Calculated properties

HSE06 on r2SCAN geometries gives a Zn atom (bonded to 4 O at 1.92 to 2.05 Å) in amorphous In-Ga-Zn-O (In:Ga:Zn = 2:2:1) (defect-free, quenched sample 7) (remark: such values missed their lab check; a learned potential made the glass; the sign means little, as η is near 1) a ⁶⁷Zn C_Q of -22.6 MHz. r2SCAN+rVV10 gives polar orthorhombic ZrO2 (space group Pca2_1) with 6.25% of the cations replaced by Gd and 6.25% by Nb (stress-free, one quasi-random Zr28Gd2Nb2O64 cell, uniform polarization reversal with oxygen crossing the cation planes, through Pbcm) (remark: 4f levels left out) a volume per cation site at the transition state of 33.34 Å³ and a calculated bandgap (at the transition state) of 3.70 eV. DFT-PBEsol predicts that migration of the Ti interstitial in diamond cubic Si (space group Fd-3m, no. 227) (path: the lowest for long-range travel, charge +1) has an E_m of 2.02 eV. DFT-r2SCAN gives an isolated [111] nanowire with a diameter of 0.94 nm, made of NTi (space group Fm-3m, no. 225) (54 atoms per repeat, as Ti27N27) (remark: magnetic here, unlike the bulk, perhaps spuriously) an average bond length change upon relaxation from the ideal cut of -2.6 % and a maximum internuclear distance across the wire of 8.3 Å. r2SCAN + T-matrix and Boltzmann transport predicts that a Zn interstitial defect in 4H-CSi (space group P63mc, no. 186) (4H polytype, charge +2, no free-carrier scattering, 1e20 defects/cm³, averaged over directions) (remark: this method missed its lab check on dopants that give free carriers; the defect's scattering is probably a little low) has a thermal conductivity (lattice part, 200 K) of 287 W/m·K, a thermal conductivity (lattice part, 400 K) of 128 W/m·K and a thermal conductivity (lattice part, 600 K) of 87.9 W/m·K. r2SCAN+rVV10//rev-vdW-DF2 gives the step from cyclo[CCH(O)CHCHCHCH2]* and O* (initial state) to cyclo[CCH(O)CHCHCHCH]* and OH* (final state) on the Rh(211) facet (remark: not checked against measurements; the slab's lower magnetic state isn't used) a ΔE_rxn (species adsorbed separately) of -0.48 eV. PBE0-D3(BJ)//ωB97X-D3(BJ) predicts that the gas-phase DEA channel S(NH2)2 + e⁻ → H2NS⁻ + NH2 (remark: not checked against measurements) has a thermodynamic energy threshold E_thr at 0 K of 1.55 eV. r2SCAN+rVV10 gives the clean (110) surface of InP following HBr adsorption to a coverage of 2.0 molecules/nm² (1.47 nm² cell) (remark: from a provisional projection) a ⟨ICOHP⟩ of intact P–In back bonds, before modification, surface P sites taking up 1 added H of -4.80 eV and a post-modification mean ICOHP of surviving back bonds to In at surface P bonded to 1 added H of -4.36 eV. ωB97M-V//ωB97X-D3(BJ) gives the electron-attachment-induced cleavage of vapor-phase C5F10O into neutral (CF3)2CFC(O)CF2 and the atomic fluorine anion (parent molecule: perfluoro(3-methyl-2-butanone)) (remark: not checked against measurements) a thermodynamic energy threshold E_thr at 0 K of 1.43 eV. LAK on r2SCAN geometries gives an O atom (bonded to 2 In and 2 Ga; 3.55 Å from the defect) at interstitial H (charge +1; as a hydroxyl; nearest metals In at 2.6 Å, In at 2.7 Å, Ga at 2.8 Å, In at 2.8 Å and Ga at 2.9 Å) in amorphous oxide of In and Ga in the atomic ratio 1:1 (remark: such values missed their lab check; a learned potential made the glass) a ¹⁷O QCC (C_Q) of 2.94 MHz. r2SCAN on r2SCAN+rVV10 geometries predicts that one Kr atom in a-SiOC (9 at.% C, H-free, Si42C10O64 supercell) (at one cell's bottleneck, in a ring of 7 Si and 7 O atoms, centred 2.28 Å from the nearest atom of the undisturbed glass, closest contact Kr to O 2.65 Å) (remark: not checked against measurements; the glass is a bond-switching model) has a bottleneck energy of the easiest permeation path through the glass, relative to the permeant in vacuum of 1.91 eV and an overall diffusion barrier along the optimal minimum-energy path (MEP) through the glass, referenced to the lowest-energy site of 2.00 eV. transition-state theory on optB88-vdW//r2SCAN+rVV10 gives the reaction O-H* + Hf(MeCp)2Me(OMe) → O-Hf(MeCp)2Me* + MeOH (Hf(MeCp)2Me(OMe) = methoxo(methyl)bis(methylcyclopentadienyl)hafnium) at a full inhibitor layer of acetic acid (bound by AcOH + OH* → C2H3O2* + H2O; 3.4 per nm²), less one molecule per cell, on non-crystalline SiO2 with 4.1 surface OH groups per square nanometer (1.45 nm² cell, gas at 10 Pa) (remark: not checked against measurements; one patch of a glass that a learned potential made; the slab has a lower form; with estimated vibrations) a log₁₀ of the net reaction rate per surface site (s⁻¹) at 150 °C, side reactions ignored of 0.4, a log₁₀ of the net reaction rate per surface site (s⁻¹) at 250 °C, side reactions ignored of -0.2 and a log₁₀ of the net reaction rate per surface site (s⁻¹) at 350 °C, side reactions ignored of -0.8.